Computed values

DD-RSH-CAM+SOC predicts that In substituting for Ga (site 1 of 2) in Ga3Al4N7 (R-3m) (16.7% In-doped) has a calculated widest gap near the Fermi level of 4.563 eV and a calculated gap between filled and empty levels of 4.563 eV.
DFT-r2SCAN predicts that MgV2O6 (C2/m) (remark: doubtful: a label or description may not fit the structure that was computed) has a calculated widest gap near the Fermi level of 2.857 eV and a calculated gap between filled and empty levels of 2.857 eV.
DFT-r2SCAN predicts that a neutral vacant O site in double perovskite Ba2CdWO6 (periodic cell with 30 atoms) has a largest shift of a host atom of 0.735 Å.
DFT-HSE06 predicts that Y3AlN (Cmcm) has a calculated band gap of 0.00 eV.
r²SCAN+SOC gives P substituting for S (site 2 of 3) in Cu3AsS4 (Pmn2_1) (substitution level 1/16) (remark: doubtful: it includes the strain energy of another functional's geometry) a substitution energy of 0.91 eV.
DFT-HSE06 predicts that CuAg3Zn2Sn2S8 (P1) (remark: doubtful: it includes the strain energy of another functional's geometry) has an energy of mixing from Cu2ZnSnS4 and Ag2ZnSnS4 in the Pmc21 structure of 5.862 meV/atom.
DFT-r2SCAN predicts that neutral Cd on the K site (8-fold site) in tetrapotassium cadmium hexachloride (K4CdCl6) (R-3c) (pure-element reservoirs, 44-atom supercell) has a formation energy of 3.83 eV.
WC gives CsKNa2Te2 (P-3m1) a hole mass (harmonic mean over directions) of 0.671 m_e.
r²SCAN+rVV10 predicts that neutral Ti on the Al site in full-Heusler TiMn2Al (pure-element reservoirs, 32-atom supercell) (remark: doubtful) has a formation energy of 0.80 eV.
DFT-PBEsol gives Cd substituting for Mg (next to 4 Ir, 4 Li and 6 Mg) in Li2MgIr (P-43m) (1 in 8) a substitution energy of 0.38 eV.
DFT-r2SCAN gives neutral Ga on the Al site (site 2 of 3) in GaAl5As6 (P-4m2) (periodic cell with 48 atoms) an onset of strong absorption (10 per μm) of 2.965 eV, a reflectance at 589 nm of 29.32 %, a refractive index at 589 nm of 3.362, an extinction coefficient at 589 nm of 0.023, a refractive index at 193 nm of 1.315 and an extinction coefficient at 193 nm of 2.746.
DFT-PBEsol gives a neutral F interstitial in FrOsF6 (R-3) (24-atom cell, from the pure elements) a formation energy of 0.37 eV.
DFT-r2SCAN gives the (001) surface of RuPt2 (I4/mmm) (11.7 Å thin film) a work function of 5.50 eV.
DFT-HSE06 gives the (10-10) surface of Ag2V3S6Se (P-62m) (14.1 Å thin film) a density of states within about 0.2 eV of the Fermi level of 0.179 states/eV per atom.
rev-vdW-DF2 gives molybdenum oxide tetrachloride (MoOCl4) (I4) a volume of 22.9 Å³ per atom.
DFT-r2SCAN predicts that a neutral Ti-on-Hf antisite (site 3 of 3) in Hf3TiVN5 (R3m) (40-atom cell) has a mean outward shift of the defect site's first shell of neighbours of -0.027 Å.